reaction ReCl5(g) + SiHCl3(g) → Re(SiCl3)Cl4(g) + HCl(g) by ωB97X-D3(BJ) (remark: an atom bridges the metal and another atom in the product) -> Re-Si bond length in the first product (bond formed by the reaction) 2.43 Å, Mayer's bond order for the new rhenium-silicon bond in the first-listed product 0.90, net atomic charge of Re in the first product by Hirshfeld partitioning 0.31 e